Computed values

With DFT-LDA, we obtain for Al$_6$PtGe$_2$ (No. 189) a ΔE$_f$ of -0.30 eV atom⁻¹.
With r2SCAN+rVV10, we obtain for AuCo$_7$ (No. 225) a ΔE$_f$ of 0.12 eV atom⁻¹.
With PET-OMat-S (machine-learned potential), we obtain for NiAl$_5$ (No. 123) a ΔE$_f$ of -0.20 eV atom⁻¹.
With r²SCAN, we obtain for La2AgMg (Amm2) a ΔE$_f$ of -0.12 eV atom⁻¹.
Calculations on calcium metavanadate (No. 12) with GAM yield a ΔE$_f$ of -2.25 eV atom⁻¹. Experimentally, it has a formation enthalpy of -2330 kJ/mol, or -2.683 eV/atom (298 K).
With vdW-DF2, we obtain for CaMgVI6 (P312) a ΔE$_f$ of -1.38 eV atom⁻¹.
With r²SCAN, we obtain for Ru$_3$WTa$_4$ (No. 123) a ΔE$_f$ of -0.33 eV atom⁻¹.
With DFT-LDA, we obtain for In$_6$P$_3$As$_2$Sb (No. 25) (remark: doubtful: it includes the strain energy of another functional's geometry) a ΔE$_f$ of -0.17 eV atom⁻¹.
Calculations on AlAuNb (No. 187) with HSE yield a ΔE$_f$ of -0.29 eV atom⁻¹.
With rSCAN, we obtain for ZrRh2 (Fd-3m) (remark: doubtful: it includes the strain energy of another functional's geometry) a ΔE$_f$ of -0.65 eV atom⁻¹.
Calculations on ordered Cs$_{0.5}$K$_{2.5}$Bi (No. 156) with GGA-PBEsol yield a ΔE$_f$ of -0.38 eV atom⁻¹.
With DFT-LDA, we obtain for MoZr$_5$Si$_4$ (No. 83) a ΔE$_f$ of -0.90 eV atom⁻¹.
Calculations on Bi3AsS2Se4 (Cm) with MACE-MPA-0+D3(BJ) (machine-learned potential) yield a ΔE$_f$ of -0.38 eV atom⁻¹.
With GGA-PBEsol, we obtain for Mg4STe2Se (Pm) a ΔE$_f$ of -1.02 eV atom⁻¹.
With HSE, we obtain for Ba3GeS5 (P-43m) (remark: doubtful: it includes the strain energy of another functional's geometry) a ΔE$_f$ of -1.69 eV atom⁻¹.
Calculations on Hg$_5$Cd$_3$S$_6$Se$_2$ (No. 156) with r2SCAN+rVV10+SOC yield a ΔE$_f$ of -0.46 eV atom⁻¹.